Simulation summary

According to r²SCAN, AtHO₆Sr₂ [P1] has an electron effective mass of 0.85 m_0. At the r²SCAN+rVV10 level, AgCl₅Rb₂Sr [Cmc2₁] shows a mean Bader atomic volume of rubidium of 27.0 Å³, a mean Bader atomic volume of silver of 23.1 Å³, a mean Bader atomic volume of strontium of 18.8 Å³ and a mean Bader atomic volume of chlorine of 33.5 Å³. At the r²SCAN+rVV10 level, Bi₂Sn₃ [Immm] shows an ε_1 at 633 nm of -31 and an ε_2 at 633 nm of 33. At the r²SCAN level, MgHf2P3 [P-3m1] shows a hafnium 5d density of states at the Fermi energy per eV per hafnium atom of 0.39 and a phosphorus 3p density of states at the Fermi energy per eV per phosphorus atom of 0.098. According to r²SCAN, IrRu₂V [P1] has an imaginary part of the interband dielectric function at 3 eV of 34 and an imaginary part of the interband dielectric function at 5 eV of 9.9. Experimentally, AsRhSb (P21/c) has a band gap of 0.4 eV (ceramic, 300 to 500 K, thermal gap, approximate, resistivity vs temperature). At the HSE06 level, AsRhSb [P2₁/c] shows a computed band gap of 0.59 eV. At the r²SCAN level, GaSe₈Ti₃V [R3m] shows a μ_0M of 0.082 T and a DOS spin polarization at E_F of -100 %. According to r²SCAN, FeMnV₂ [P4/mmm] has an elastic constant C11 of 241 GPa, an elastic constant C12 of 47.1 GPa, an elastic constant C13 of 45.9 GPa, an elastic constant C33 of 238 GPa, an elastic constant C44 of 96.2 GPa and an elastic constant C66 of 99.2 GPa. At the r²SCAN level, LaN₃TaZr [P2₁/m] shows a mean Bader atomic volume of lanthanum of 17.8 Å³, a mean Bader atomic volume of zirconium of 12.0 Å³, a mean Bader atomic volume of tantalum of 12.9 Å³ and a mean Bader atomic volume of nitrogen of 12.4 Å³. At the HSE06 level, Cu2GeSiTe4 [Fmm2] shows a computed band gap of 0.12 eV. According to r²SCAN, Cu₇PtZn₄ [P-1] has a first-neighbor distance r(Cu–Cu) of 2.54 angstrom, a shortest Cu–Zn bond length of 2.54 angstrom and a shortest Pt–Zn bond length of 2.58 angstrom. At the r²SCAN level, Ag₃Pd₄Te [I4/mmm] shows a palladium 4d density of states at the Fermi energy per eV per palladium atom of 0.39, a silver 4d density of states at the Fermi energy per eV per silver atom of 0.060, a tellurium 5s density of states at the Fermi energy per eV per tellurium atom of 0.14 and a tellurium 5p density of states at the Fermi energy per eV per tellurium atom of 0.71. According to r²SCAN, Au₃Ba₆Ir [P2₁/c] has a V/N of 39.7 Å^3/atom. According to HSE06, Rb3DyTa2O8 [P-3m1] (remark: 4f levels left out) has a computed direct band gap of 5.96 eV, a computed energy gap including spin-orbit interaction of 5.88 eV and a computed minimum direct band gap with spin-orbit coupling of 5.92 eV. According to r²SCAN, LuNiH4 [Cmcm] has an unscreened intraband plasma energy of 4.12 eV, a minimum unscreened ħω_p over polarizations of 3.15 eV, a lowest plasmon energy ħω_pl of 17.71 eV, a solar absorptance of an opaque sample of 57 %, a VLT (10 nm film) of 55 % and a hyperbolic spectral bandwidth Δ(ħω) of 0.00 eV. According to r²SCAN, Mn₈Nb₃Zn [Cm] has a zz component of the Zn electric-field-gradient tensor in its principal axis system of -1.22 ×10²¹ V/m², an EFG asymmetry parameter η at the Zn site of 0.42, an absolute value of eQV_zz/h at the zinc nucleus of 3.61 MHz and a position of the highest-frequency peak in the zinc NQR spectrum of 1.05 MHz.